orthorhombic AgBaTe<sub>3</sub>Y (space group Cmcm), p-type conduction by HSE06+SOC -> Seebeck coefficient at 600 K (doping 1e+18 per cm³) 485 μV/K, Seebeck coefficient at 600 K (doping 1e+19 per cm³) 295 μV/K, Seebeck coefficient at 600 K (doping 1e+20 per cm³) 144 μV/K, Seebeck coefficient at 600 K (doping 1e+21 per cm³) 42 μV/K
BaGa2Te4 (space group Cccm), holes by r²SCAN+SOC (remark: The undoped crystal's own electrons and holes change the coefficient by 10 μV/K or more up to 10¹⁸ per cm³ at 600 K and up to 10¹⁹ at 900 K, and the second set's often at heavier doping and lower temperature too. Those values, of which some even have their sign reversed, hang on the gap, and on giving electrons and holes the same relaxation time. r2SCAN usually makes a gap too narrow. HSE06 gives these bands a gap of 0.95 eV) -> Seebeck coefficient at 600 K (doping 1e+18 per cm³) 589 μV/K, Seebeck coefficient at 600 K (doping 1e+19 per cm³) 430 μV/K, Seebeck coefficient at 600 K (doping 1e+20 per cm³) 237 μV/K, Seebeck coefficient at 600 K (doping 1e+21 per cm³) 80 μV/K
BiTaO4 (space group Pnna), electrons by HSE06+SOC -> Seebeck coefficient at 600 K (doping 1e+18 per cm³) -682 μV/K, Seebeck coefficient at 600 K (doping 1e+19 per cm³) -484 μV/K, Seebeck coefficient at 600 K (doping 1e+20 per cm³) -290 μV/K, Seebeck coefficient at 600 K (doping 1e+21 per cm³) -116 μV/K
CaAg2F8 (space group I422), electrons by HSE06+SOC -> Seebeck coefficient at 600 K (doping 1e+18 per cm³) -789 μV/K, Seebeck coefficient at 600 K (doping 1e+19 per cm³) -591 μV/K, Seebeck coefficient at 600 K (doping 1e+20 per cm³) -393 μV/K, Seebeck coefficient at 600 K (doping 1e+21 per cm³) -200 μV/K
orthorhombic CaNNbO<sub>2</sub> (space group Pmc2<sub>1</sub>), p-type conduction by r²SCAN+SOC -> Seebeck coefficient at 600 K (doping 1e+18 per cm³) 706 μV/K, Seebeck coefficient at 600 K (doping 1e+19 per cm³) 508 μV/K, Seebeck coefficient at 600 K (doping 1e+20 per cm³) 311 μV/K, Seebeck coefficient at 600 K (doping 1e+21 per cm³) 129 μV/K
GaPO4 (space group C2221), holes by HSE06+SOC (remark: The holes are so heavy that they may hop rather than move in bands, which the calculation assumes) -> Seebeck coefficient at 600 K (doping 1e+18 per cm³) 841 μV/K, Seebeck coefficient at 600 K (doping 1e+19 per cm³) 642 μV/K, Seebeck coefficient at 600 K (doping 1e+20 per cm³) 444 μV/K, Seebeck coefficient at 600 K (doping 1e+21 per cm³) 246 μV/K
orthorhombic NNbO<sub>2</sub>Sr (space group Ima2), n-type conduction by HSE06+SOC -> Seebeck coefficient at 600 K (doping 1e+18 per cm³) -557 μV/K, Seebeck coefficient at 600 K (doping 1e+19 per cm³) -361 μV/K, Seebeck coefficient at 600 K (doping 1e+20 per cm³) -176 μV/K, Seebeck coefficient at 600 K (doping 1e+21 per cm³) -53 μV/K
orthorhombic Ca<sub>4</sub>MgS<sub>5</sub> (space group Immm), n-type conduction by r²SCAN+SOC -> Seebeck coefficient at 600 K (doping 1e+18 per cm³) -597 μV/K, Seebeck coefficient at 600 K (doping 1e+19 per cm³) -400 μV/K, Seebeck coefficient at 600 K (doping 1e+20 per cm³) -210 μV/K, Seebeck coefficient at 600 K (doping 1e+21 per cm³) -67 μV/K